According to transition-state theory on rev-vdW-DF2//r2SCAN+rVV10 (no better than guessing on published processes), the initial uptake of bis(cyclopentadienyl)cobalt with no inhibitor on TiN(111) bearing a full monolayer of O on the next N sites, one third of them capped with H, vs. amorphous SiO2 at 4.1 OH/nm² (precursor partial pressure 10 Pa) (remark: this method missed its lab check on sticking probabilities; first steps on ideal surfaces, not a film's selectivity; one patch of a glass that a learned potential made; the slab has a lower form; this approach missed its lab check on selectivity; uptake on oxidised TiN is rough) has a log10 of the uptake rate on oxidised TiN over that on SiO2 at 150 °C of 2.5, a log10 of the uptake rate on oxidised TiN over that on SiO2 at 250 °C of 1.0 and a log10 of the uptake rate on oxidised TiN over that on SiO2 at 350 °C of 0.1.